DFT results

Formula, Space group, Method, Remark, Mixing enthalpy with respect to Pm-3m PdCu and Pm-3m PtCu [meV per atom]
Cu4 Pd1 Pt3, Im-3m, N12, doubtful: it includes the strain energy of another functional's geometry, -6.624